Simulation summary

According to PBE, h-MgO (space group P63/mmc) (-2.4% biaxial strain in the (11-20) plane, other dimensions held) has a mean distance to the nearest neighbour of 2.006 Å, a shortest distance from Mg to its first shell of neighbours of 2.006 Å and a longest distance from Mg to its first shell of neighbours of 2.064 Å.